DFT results

* trigonal YScCu<sub>2</sub>Ga<sub>2</sub> (P-3m1, no. 164), Zr<sub>Sc</sub>, 1 of 6 replaced: HSE06 DOS within ~0.4 eV of E<sub>F</sub> 0.398 states/eV per atom
* VMo3 (Fm-3m): HSE06 DOS within ~0.4 eV of E<sub>F</sub> 0.413 states/eV per atom
* trigonal InAlPSb (P3m1, no. 156), Bi<sub>Sb</sub>, doped with 5.56% bismuth: MS-B86bl DOS within ~0.4 eV of E<sub>F</sub> 0.083 states/eV per atom
* tetragonal ScFeCo<sub>2</sub>C (P4/mmm, no. 123), neutral V<sub>Co</sub>, 30-atom supercell: HSE06 DOS within ~0.4 eV of E<sub>F</sub> 0.199 states/eV per atom, spin polarization near the Fermi level -20.38 %, cell spin magnetic moment 30.19 Bohr magnetons, largest atomic spin magnetic moment 2.934 Bohr magnetons